Computed values

Task: estimate the r²SCAN+rVV10 result for the reaction HCl(g) → HCl(surface, split or whole) on reorganized form of the bare monoclinic HfO<sub>2</sub> (001) facet after HCl adsorption to a coverage of 0.9 nm⁻² (1.05 nm² cell) (remark: not checked against measurements).
Answer: avg. reaction energy, zero to current coverage -2.93 eV

Q: What does rev-vdW-DF2//r²SCAN+rVV10 give for the reaction O(surface) + 2 HCl(g) → 2 Cl(surface) + H2O(g) on initially bare wurtzite ZnO(10-10) after substituting 2 Cl for each of 4.5 O per nm² (1.34 nm² cell) (remark: not checked against measurements; a rebuilt layer, which a real surface needn't reach)?
A: The avg. reaction energy, zero to current coverage is -2.15 eV and the mean differential reaction energy over the coverage step from 3.0 per nm² to this coverage is -1.80 eV.

Q: What does r²SCAN+rVV10 give for the reaction H(g) → H(surface) on H-covered InP(110) at a coverage of 16.3 H atoms/nm², starting from the clean surface (1.47 nm² cell) (remark: this method missed its lab check on metals; a rebuilt layer, which a real surface needn't reach)?
A: The avg. reaction energy, zero to current coverage is -2.33 eV.

Q: What does RPBE//r²SCAN+rVV10 give for the reaction H(g) → H(surface) on initially unpassivated aluminum (110) surface with hydrogen adsorbed to an areal density of 17.8 atoms/nm² (0.90 nm² cell) (remark: r2SCAN+rVV10 missed its lab check; a rebuilt layer, which a real surface needn't reach)?
A: The avg. reaction energy, zero to current coverage is -2.15 eV.

Q: What does rev-vdW-DF2//r²SCAN+rVV10 give for the reaction H(g) → H(surface) on initially unpassivated copper (111) surface with hydrogen adsorbed to an areal density of 6.1 atoms/nm² (0.66 nm² cell) (remark: r2SCAN+rVV10 missed its lab check)?
A: The avg. reaction energy, zero to current coverage is -2.64 eV.

Task: estimate the (RPA+rSE)@PBEsol//r²SCAN+rVV10 result for the reaction O(surface) + 2 HF(g) → 2 F(surface) + H2O(g) on InGaZnO<sub>4</sub> (amorphous, initially bare) after 2-for-1 substitution of F for O at 3.4 O sites per square nanometer (1.16 nm² cell) (remark: not checked against measurements; a rebuilt layer, which a real surface needn't reach; one patch of a glass that a learned potential made).
Answer: avg. reaction energy, zero to current coverage -2.00 eV

Task: estimate the RPBE//r²SCAN+rVV10 result for the reaction OH(surface) + 1/2 F2(g) → F(surface) + 1/2 O2(g) + 1/2 H2(g) on hydroxylated h-La<sub>2</sub>O<sub>3</sub>(0001) (rearranged, surface OH) after OH → F substitution at 0.8 nm⁻² (1.20 nm² cell) (remark: not checked against measurements).
Answer: avg. reaction energy, zero to current coverage -1.32 eV

Q: What does rev-vdW-DF2//r²SCAN+rVV10 give for the reaction HF(g) → HF(surface, split or whole) on rearranged form of fluorinated rutile TiO2(110), with terminal F and bridging F, after adsorbing 5.2 HF per nm² (1.15 nm² cell) (remark: not checked against measurements; a rebuilt layer, which a real surface needn't reach; sensitive to the slab's thickness)?
A: The avg. reaction energy, zero to current coverage is -0.86 eV and the mean differential reaction energy over the coverage step from 3.5 per nm² to this coverage is -0.92 eV.

Q: What does rev-vdW-DF2//r²SCAN+rVV10 give for the reaction 1/2 F2(g) → F(surface) on monolayer MoS<sub>2</sub> with 1.4 × 10¹⁴ cm⁻² of adsorbed fluorine (1.40 nm² cell) (remark: not checked against measurements)?
A: The avg. reaction energy, zero to current coverage is -0.88 eV.

Q: What does (RPA+rSE)@PBEsol//r²SCAN+rVV10 give for the reaction O(surface) + 2 HCl(g) → 2 Cl(surface) + H2O(g) on initially clean rutile SnO<sub>2</sub>(110) with 0.8 O atoms per nm² each replaced by 2 Cl atoms (1.29 nm² cell) (remark: not checked against measurements; sensitive to the slab's thickness)?
A: The avg. reaction energy, zero to current coverage is -1.89 eV.

Task: estimate the r²SCAN+rVV10 result for the reaction 1/2 I2(g) → I(surface) on initially unpassivated platinum (111) surface with iodine adsorbed to an areal density of 7.5 atoms/nm² (0.80 nm² cell) (remark: this method missed its lab check; a rebuilt layer, which a real surface needn't reach; r2SCAN+rVV10's magnetism here may be an artefact).
Answer: avg. reaction energy, zero to current coverage -1.43 eV and mean differential reaction energy over the coverage step from 5.0 per nm² to this coverage -0.53 eV

Task: estimate the r²SCAN+rVV10 result for the reaction HBr(g) → HBr(surface, split or whole) on clean p(2×2)-reconstructed Ge(100) surface with asymmetric (buckled) dimers after uptake of 0.8 HBr/nm² (1.28 nm² cell) (remark: this method missed its lab check on metals).
Answer: avg. reaction energy, zero to current coverage -2.14 eV

Q: What does RPA@PBEsol//r²SCAN+rVV10 give for the reaction 1/2 F2(g) → F(surface) on initially bare Si0.5Ge0.5(100), with buckled dimers (p(2×2)), after adsorbing 9.8 F per nm² (1.23 nm² cell) (remark: r2SCAN+rVV10 missed its lab check on metals; a rebuilt layer, which a real surface needn't reach; one random arrangement of the alloy)?
A: The avg. reaction energy, zero to current coverage is -4.32 eV.

Q: What does RPBE//r²SCAN+rVV10 give for the reaction NH2(surface) + 1/2 Br2(g) → Br(surface) + 1/2 N2(g) + H2(g) on a-Si<sub>3</sub>N<sub>4</sub> with mixed NH<sub>2</sub>/NH termination (restructured, 0.9 NH<sub>2</sub> groups/nm² exchanged for Br) (1.16 nm² cell) (remark: not checked against measurements; its edge-sharing tetrahedra may be unusually reactive; one patch of a glass that a learned potential made)?
A: The avg. reaction energy, zero to current coverage is -0.13 eV.

Task: estimate the RPBE//r²SCAN+rVV10 result for the reaction 1/2 F2(g) → F(surface) on initially bare Mo(100), after adsorbing 30.3 F per nm² (0.79 nm² cell) (remark: r2SCAN+rVV10 missed its lab check; a rebuilt layer, which a real surface needn't reach; its electronic state is in doubt; r2SCAN+rVV10's magnetism here may be an artefact).
Answer: avg. reaction energy, zero to current coverage -3.20 eV and mean differential reaction energy over the coverage step from 20.2 per nm² to this coverage -2.94 eV

Q: What does RPA@PBEsol//r²SCAN+rVV10 give for the reaction O(surface) + 2 HCl(g) → 2 Cl(surface) + H2O(g) on Al<sub>2</sub>O<sub>3</sub> (amorphous, initially bare) after 2-for-1 substitution of Cl for O at 0.9 O sites per square nanometer (1.11 nm² cell) (remark: not checked against measurements; a rebuilt layer, which a real surface needn't reach; one patch of a glass that a learned potential made)?
A: The avg. reaction energy, zero to current coverage is -1.97 eV.